First-principles data

At the HSE06 hybrid DFT level, tetragonal SrLaCo2O5 (strontium lanthanum cobalt oxide) in No. 123 shows a density of states N(E) averaged over approximately EF ± 0.4 eV of 0.056 states/eV per atom, a spin polarisation of the electronic states near the Fermi level of 17.43 % and a largest atomic spin magnetic moment of 2.829 μ_B.
According to HSE06 hybrid DFT, cubic ordered In0.75Ga0.25P in No. 221 (remark: doubtful: the k-mesh, or the interpolation on it, may be too coarse) has a density of states N(E) averaged over approximately EF ± 0.4 eV of 0.438 states/eV per atom.
According to HSE06 hybrid DFT, tetragonal intermetallic WRuCu2 in No. 123 has a density of states N(E) averaged over approximately EF ± 0.4 eV of 0.499 states/eV per atom, a GH of 63.67 GPa, a Young's modulus (Voigt–Reuss–Hill average) of 175.0 GPa, an elastic stiffness c11 of 323.7 GPa, an elastic stiffness c12 of 284.6 GPa and an elastic stiffness c13 of 168.4 GPa.
According to HSE06 hybrid DFT, a Ge atom occupying an Al lattice site (Ge(Al)) in cubic intermetallic RuCuAl2 in No. 225 (substituted fraction x = 1/16) has a density of states N(E) averaged over approximately EF ± 0.4 eV of 0.300 states/eV per atom.
According to r2SCAN meta-GGA, tetragonal intermetallic ZrPt6Sn in No. 123 has a density of states N(E) averaged over approximately EF ± 0.4 eV of 0.296 states/eV per atom.
At the HSE12s level, Y8CSe3S4 in R-3m shows a density of states N(E) averaged over approximately EF ± 0.4 eV of 0.305 states/eV per atom.
According to optPBE-vdW, trigonal intermetallic Ru7Co5 in No. 156 (remark: not the ground state) has a density of states N(E) averaged over approximately EF ± 0.4 eV of 1.131 states/eV per atom, a spin polarisation of the electronic states near the Fermi level of -10.86 % and a largest atomic spin magnetic moment of 1.452 μ_B.
At the HSE03 level, neutral antisite Pt on the Mg sublattice (Pt(Mg)) in cubic intermetallic MgTiPtPd in No. 216 (periodic cell with 32 atoms) shows a density of states N(E) averaged over approximately EF ± 0.4 eV of 0.590 states/eV per atom.
According to GAM, Nb10C7 in C2/m has a density of states N(E) averaged over approximately EF ± 0.4 eV of 0.440 states/eV per atom.
At the r2SCAN meta-GGA level, Br substituting for S (site 10 of 10) in Ta2W3S10 in P1 (1 in 20) shows a density of states N(E) averaged over approximately EF ± 0.4 eV of 0.275 states/eV per atom.
At the HSE06 hybrid DFT level, neutral antisite Nb on the Al sublattice (Nb(Al)) (site 2 of 4) in rhombohedral intermetallic Hf3NbAl8 in No. 160 (periodic cell with 48 atoms) shows a density of states N(E) averaged over approximately EF ± 0.4 eV of 0.309 states/eV per atom.
According to r2SCAN meta-GGA, neutral antisite Mg on the Ga sublattice (Mg(Ga)) in cubic intermetallic MgRuNiGa in No. 216 (periodic cell with 32 atoms) has a density of states N(E) averaged over approximately EF ± 0.4 eV of 0.442 states/eV per atom.
According to r2SCAN meta-GGA, cubic intermetallic Pd2NiZn in No. 225 has a density of states N(E) averaged over approximately EF ± 0.4 eV of 0.749 states/eV per atom, a spin polarisation of the electronic states near the Fermi level of -71.19 % and a largest atomic spin magnetic moment of 0.829 μ_B.
At the OFR2 level, a P atom occupying a S lattice site (P(S)) (6-fold site) in ikunolite (Bi4S3) in No. 166 (substituted fraction x = 1/12) shows a density of states N(E) averaged over approximately EF ± 0.4 eV of 0.166 states/eV per atom.
At the optB88-vdW level, Pt3Cu2Al10 in I4/mmm shows a density of states N(E) averaged over approximately EF ± 0.4 eV of 0.359 states/eV per atom.
At the r2SCAN meta-GGA level, triclinic SnGe13 (tin germanide) in No. 1 shows a density of states N(E) averaged over approximately EF ± 0.4 eV of 0.025 states/eV per atom.
According to r2SCAN meta-GGA, Ti substituting for Sc in Sc2SnAs in R-3m (1 in 14) has a density of states N(E) averaged over approximately EF ± 0.4 eV of 0.406 states/eV per atom.
According to r2SCAN meta-GGA, a Na atom occupying a Ca lattice site (Na(Ca)) (4-fold site) in orthorhombic intermetallic Ca5Ga3 in No. 69 (substituted fraction x = 1/20) has a density of states N(E) averaged over approximately EF ± 0.4 eV of 0.727 states/eV per atom.
At the DFT-LDA level, Hg substituting for In (site 3 of 3) in Ba2AuIn4Ge3 in P-4m2 (25% Hg) shows a density of states N(E) averaged over approximately EF ± 0.4 eV of 0.435 states/eV per atom.
At the r2SCAN meta-GGA level, tetragonal intermetallic Y4AuAl3 in No. 123 shows a density of states N(E) averaged over approximately EF ± 0.4 eV of 0.523 states/eV per atom.
According to SOGGA, Mg substituting for Co in TiCoGe in P31m (1 in 9) has a density of states N(E) averaged over approximately EF ± 0.4 eV of 0.698 states/eV per atom, a spin polarisation of the electronic states near the Fermi level of 0.21 %, a net magnetic moment of the simulation cell (spin only) of 3.469 μ_B and a largest atomic spin magnetic moment of 0.547 μ_B.
At the HSE06 hybrid DFT level, Pd substituting for Rh (site 2 of 2) in RhSi2 in C2/m (1 in 12) (remark: doubtful) shows a density of states N(E) averaged over approximately EF ± 0.4 eV of 0.184 states/eV per atom.
According to r2SCAN+SOC, a Cd atom occupying an In lattice site (Cd(In)) in cubic intermetallic ScPtPdIn in No. 216 (substituted fraction x = 1/8) has a density of states N(E) averaged over approximately EF ± 0.4 eV of 0.464 states/eV per atom.
At the WC level, a neutral Pt-on-Y antisite in YRhPtSi2 in P4/nmm (40-atom cell) shows a density of states N(E) averaged over approximately EF ± 0.4 eV of 0.366 states/eV per atom.
At the DFT (PBEsol) level, cubic Ta in No. 227 shows a density of states N(E) averaged over approximately EF ± 0.4 eV of 1.046 states/eV per atom.
At the r2SCAN meta-GGA level, a neutral vacancy on the Pd sublattice (V(Pd)) in tetragonal intermetallic PtPd2Cu9 in No. 123 (periodic cell with 48 atoms) shows a density of states N(E) averaged over approximately EF ± 0.4 eV of 0.365 states/eV per atom.
According to r2SCAN meta-GGA, monoclinic Sc5MoN6 (scandium molybdenum nitride) in No. 12 has a density of states N(E) averaged over approximately EF ± 0.4 eV of 0.379 states/eV per atom.
At the DFT (PBEsol) level, a Zr atom occupying a Hf lattice site (Zr(Hf)) in hexagonal Hf2Mo3Si (hafnium molybdenum silicide) in No. 194 (25% Zr substitution) shows a density of states N(E) averaged over approximately EF ± 0.4 eV of 0.698 states/eV per atom.
According to DFT (PBEsol), a neutral vacancy on the Co sublattice (V(Co)) in tetragonal intermetallic RuIrCo in No. 107 (periodic cell with 27 atoms) has a density of states N(E) averaged over approximately EF ± 0.4 eV of 1.241 states/eV per atom, a spin polarisation of the electronic states near the Fermi level of -3.39 % and a largest atomic spin magnetic moment of 1.097 μ_B.
According to HSEsol, a neutral vacancy on the O sublattice (V(O)) (site 4 of 6) in monoclinic Sc3ZrO6 (scandium zirconium oxide) in No. 11 (periodic cell with 40 atoms) (remark: doubtful: the k-points may have missed a band edge, or a crossing of bands) has a density of states N(E) averaged over approximately EF ± 0.4 eV of 0.048 states/eV per atom.
According to optB86b-vdW, orthorhombic ordered Hf0.5Ti1.5CrSi2 in No. 38 has a density of states N(E) averaged over approximately EF ± 0.4 eV of 0.597 states/eV per atom.
According to HISS, an Y atom occupying a Nb lattice site (Y(Nb)) in D022 NbPd3 (substituted fraction x = 1/9) has a density of states N(E) averaged over approximately EF ± 0.4 eV of 0.303 states/eV per atom.